Computed values

crystal	symmetry	system	functional	remark	result
MgHg$_{2}$ZnTe$_{2}$S$_{2}$	Fmm2, No. 42	-	DFT (LDA)	-	excess enthalpy over a mechanical mixture of I-42m MgHg$_{2}$ZnS$_{4}$ and I-42m MgHg$_{2}$ZnTe$_{4}$ 42.73 meV/atom
GaAl$_{2}$N$_{2}$P	Cm, No. 8	-	DFT (LDA)	doubtful: it includes the strain energy of another functional's geometry	formation energy per atom -1.03 eV/atom
Ca$_{4}$N$_{2}$ClI	P-6m2, No. 187	-2% uniaxial strain along [11-20]	GLLB-SC	-	calculated minimum direct band gap 4.321 eV
Nb3Co	Pm-3n	-	DFT-PBEsol	-	volume per atom 15.8 Å³ per atom